Crystal  Symmetry  System  Method  Substitution energy E_sub [eV]
Zr2WTi2C5  R3m, rhombohedral  Hf replacing Zr (site 1 of 2), substituted fraction x = 1/8  HSE06 hybrid DFT  -0.2
anti-NiAs-type NbN  -  B replacing N, substituted fraction x = 1/18  r2SCAN meta-GGA  2.0